Calculated properties

α-lanthanum metaborate, +1.2% equibiaxial strain in (001)
functional: HSE06@PBE
calculated direct band gap: 7.962 eV